First-principles data

Calculations on interstitial H in amorphous InGaZnO4 of low density (4.75 g/cm³) (mean over samples) with DD-PBE0 + transition-state theory with r2SCAN prefactors (remark: a learned potential made the glass; the activation energy is too high, to judge by measurements) yield an activation energy of the defect's diffusivity (charge +1, 100 to 400 °C) of 1.54 eV.